We ran r²SCAN+D3(BJ) on SnGeS2Se2 (space group C2/m) and found that its calculated band-gap energy is 0.5 eV.